Calculated properties

- GaSbTeO6 (P312): MACE-MPA-0 (machine-learned potential) (remark: without LO-TO splitting) top zone-centre optical mode 596 cm^-1
- ditantalum silicide (P-3m1), -3% equibiaxial strain in (10-10), other strain components zero: r2SCAN (remark: without LO-TO splitting) top zone-centre optical mode 470 cm^-1
- TaMo2 (Cmcm): PBEsol (remark: without LO-TO splitting) top zone-centre optical mode 249 cm^-1
- GaAl2B2Sb5 (R3m): r2SCAN (remark: without LO-TO splitting) top zone-centre optical mode 570 cm^-1